Computed values

## hexagonal Hf2NbB6 [P6/mmm]
r2SCAN results
average volume per atom: 9.6 Å3/atom